Computed values

| crystal | symmetry | system | functional | D(E) averaged from about 0.2 eV below to about 0.2 eV above EF [states/eV per atom] | DOS spin polarization near EF [%] | largest local spin magnetic moment μ_spin [μ_B] |
|---|---|---|---|---|---|---|
| V₃ZrN₄ | Pm3̄m | same cell size and shape as Hf₃ZrN₄ | r2SCAN meta-GGA | 1.047 | 88.29 | 1.767 |